DFT results

* H-covered GaP(001)-2×2, neutral Si atom on Ga's site, 1.18 nm² periodic cell with one H atom on every dimer: RPBE//r2SCAN+rVV10 (remark: r2SCAN+rVV10 missed its lab check) segregation energy from the tenth atomic layer to the second atomic layer (negative if favourable) -0.54 eV, segregation energy from the tenth atomic layer to the fourth atomic layer (negative if favourable) -0.40 eV, segregation energy from the tenth atomic layer to the sixth atomic layer (negative if favourable) -0.07 eV, segregation energy from the tenth atomic layer to the eighth atomic layer (negative if favourable) -0.07 eV